First-principles data

formula & symmetry & system & method & atomic volume [Å3/atom] \\
\hline
defect chalcopyrite mercury gallium telluride & - & - & PBEsol & 31.3 \\
Zn2SSe & R3m & - & PBE & 21.7 \\
Cd6S3Se2Te & P3m1 & - & PBE & 28.9 \\
InAl2P3 & Pmm2 & under biaxial strain of -2.4% in the (010) plane & PBE & 21.8 \\